LAK on r2SCAN geometries run on amorphous InGaZnO4, O atom (of a hydroxyl; neighbours Zn at 2.03 Å (which has 3 O), In at 2.26 Å (5 O), In at 2.27 Å (6 O); H at 0.987 Å; 0.99 Å from the defect) at an O vacancy holding two H (charge +2; as one H on metal and a hydroxyl; the missing O was bonded to 3 In and 1 Zn; nearest metals In at 1.8 Å, Zn at 2.0 Å, In at 2.4 Å, In at 2.6 Å and Ga at 3.5 Å) (remark: such values missed their lab check; a learned potential made the glass; includes a lasting rearrangement of the glass) finished: quadrupole coupling C_Q of ¹⁷O = -5.40 MHz, field-gradient asymmetry η = 0.10